C2GaV [P63mc, No. 186] by PET-OMAD-S (machine-learned potential) (remark: without LO-TO splitting) => highest-frequency Γ mode without LO–TO splitting 841 cm⁻¹